Computed values

B2Se2ClF [Amm2]
functional: PBEsol
remark: doubtful: it includes the strain energy of another functional's geometry
BSeF–BSeCl mixing energy (Amm2 endmembers as reference): -6.139 meV/atom